Calculated properties

According to r2SCAN+rVV10, ZrWMoO7 (P-1) has a volume of 11.8 Å³ per atom.
According to diffusion Monte Carlo on cohesion (with LDA's fixed nodes, against r2SCAN+rVV10), alpha-P4S5 has a correction by diffusion Monte Carlo to the cohesive energy of -0.21 eV per atom.
At the r2SCAN+rVV10 level, BiSb2Se5 (P21/m) shows a density of 6.28 g/cm³, an energy above competing phases of 22 meV/atom and a cohesive energy of 3.00 eV/atom.
At the r²SCAN level, BaCaSb2Te5 (Cmcm) (no spin) shows a density of 5.52 g/cm³ and a cohesive energy of 3.18 eV/atom.
According to r²SCAN, TaCoSi2 (P4/nmm) has a volume of 13.3 Å³ per atom.
According to r²SCAN, BaWF8 (P-1) has a formation energy of -3.30 eV per atom.
According to r²SCAN, a (111)-oriented surface of ordered Mg3Sb0.5As1.5 (Ia-3) has a surface energy of 0.52 J/m².
According to r²SCAN, a (110)-oriented surface of B3 TiN has a surface energy of 1.85 J/m².